DFT results

compound, symmetry, case, functional, result
AgS, R3m, -, DFT (r2SCAN), calculated direct band gap 1.53 eV
HgMoO4, C2/c, -, DD-r2SCANH with spin-orbit coupling, "bandgap difference (lowest direct − fundamental, DD-r2SCANH) 0.27 eV"
Cu₂ZnGa₂Se₅, C2, -, hybrid DFT (HSE06), atomic volume 22 A^3/atom
Cs₂SrHgSb₂, Pmc2₁, temperature: 300, Boltzmann equation in r2SCAN+rVV10, "mean κ_lat at T = 300 K obtained by solving the phonon Boltzmann equation with r2SCAN force constants 0.49 W/(m K); lattice thermal conductivity along the least conductive direction at 300 K (BTE, r2SCAN) 0.33 W/(m K); max-to-min anisotropy ratio of the phonon thermal conductivity at 300 K from r²SCAN BTE calculations 1.99"